Calculated properties

Crystal; Symmetry; System; Method; Remark; Unpaired electrons (charge +1); Unpaired electrons (charge 0); Unpaired electrons (charge -1)
Sb4O4(SO4)(OH)2; Pca21; N on O's site, site 4a at 0.12 0.49 0.59; r²SCAN with HSE06 band edges; further charges may be stable; 0.00; 1; 0.00